## CsBO$_2$ (Fd$\bar{3}$m, No. 227)
HSE results
net magnetic moment μ: 0.00 Bohr magnetons per atom